| Formula | Case | Functional | Remark | Result |
|---|---|---|---|---|
| C on O's site near the interface of amorphous HfO2 on amorphous In3GaZn2O8 | 0.5 Å into the amorphous In3GaZn2O8 from interface 1 | r2SCAN meta-GGA | one site in one model; one charge is only metastable; the glass itself may hold the carrier; the defect moves or rebonds away from this site; includes a wider rearrangement of the stack; the same calculation in HSE06 missed its lab check | (+6/+4) charge transition level above the a-In3GaZn2O8 VBM 1.97 eV; (+6/+2) charge transition level above the a-In3GaZn2O8 VBM 1.62 eV |
| near-interfacial O_i defect in an a-Al2O3/a-In3GaZn2O8 stack | located 6.2 Å from interface 2 within a-In3GaZn2O8, at q = +2 bonded to 1 In + 2 O, at q = -2 bonded to 2 In + 1 Zn | TASK | one site in one model; a metastable level in HSE06; the glass itself may hold the carrier; the same calculation in HSE06 missed its lab check | (+1/0) charge transition level above the a-In3GaZn2O8 VBM 0.02 eV |